Simulation summary

crystal  system  theory  remark  Ga 2p3/2 BE (vs. E_vac of the adsorbate-free surface, one-point calibration to experiment) [eV]
amorphous InGaZnO4 with 6.9 OH groups/nm²  surface Ga atom (bonded to 4 O; 1.7 Å below the adsorbate-free surface's top heavy atom) beside the adsorbed product of the step O-In(acac)2* + H2O → O-In(OH)(acac)* + Hacac (earlier: In(acac)3 binds at O-H and loses acac as Hacac), θ = 0.86 nm⁻²  PBEsol ΔSCF on r2SCAN+rVV10 geometries  its lab check passed, but had no case like this; one small patch, and a learned potential made the glass; the surface is metastable, as it has a lower form; its calibration, in a metal, may not carry over; the product may have lower forms  1121.39
bare GaAs(110)  surface Ga atom (bonded to 3 As, and to Cl of the adsorbate; 0.3 Å below the adsorbate-free surface's top heavy atom) beside the adsorbed product of the step TiCl4 → TiCl3* + Cl*, coverage 0.74 per nm²  HSE06 ΔSCF on r2SCAN+rVV10 geometries  its lab check passed, but had no case like this; its calibration, in a metal, may not carry over; the product may have lower forms  1121.99